First-principles data

pristine bixbyite-type In₂O₃(111), surface In atom (bonded to 5 O, and to N of the adsorbate; 0.9 Å below the adsorbate-free surface's top heavy atom) beside intact adsorbed aniline, θ = 0.56 nm⁻² by PBEsol ΔSCF on r2SCAN+rVV10 geometries (remark: its calibration, in a metal, may not carry over) → E_B(In 3d5/2) (adsorbate-free surface E_vac = 0, calibrated to one experimental line) 449.20 eV
pristine InP(110), surface In atom (bonded to 3 P, and to Cl of the adsorbate; 0.3 Å below the adsorbate-free surface's top heavy atom) beside reacted SiHCl3 (split into Cl2HSi (on P) and Cl (on In)), θ = 0.68 nm⁻² by r2SCAN ΔSCF on r2SCAN+rVV10 geometries (remark: its lab check passed, but had no case like this; its calibration, in a metal, may not carry over; other products may be lower) → E_B(In 3d5/2) (adsorbate-free surface E_vac = 0, calibrated to one experimental line) 449.31 eV
bare InAs(110), surface In atom (bonded to 3 As, and to N of the adsorbate; 0.2 Å below the adsorbate-free surface's top heavy atom) beside the adsorbed product of the step Hf(NMe2)4 → Hf(NMe2)3* + NMe2*, coverage 0.64 per nm² by PBEsol ΔSCF on r2SCAN+rVV10 geometries (remark: its lab check passed, but had no case like this; its calibration, in a metal, may not carry over; the product may have lower forms) → E_B(In 3d5/2) (adsorbate-free surface E_vac = 0, calibrated to one experimental line) 448.59 eV